DFT results

TASK predicts that an N vacancy near the interface of amorphous Al2O3 on amorphous Si3N4 (4.1 Å into the amorphous Si3N4 from interface 2, at a site bonded to 2 Si) (remark: one site in one model; the same calculation in HSE06 missed its lab check) has a Fermi level above the amorphous Si$_{3}$N$_{4}$ VBM at which charge states +1 and 0 have equal formation energy of 2.04 eV and a Fermi level above the amorphous Si$_{3}$N$_{4}$ VBM at which charge states 0 and -1 have equal formation energy of 2.69 eV.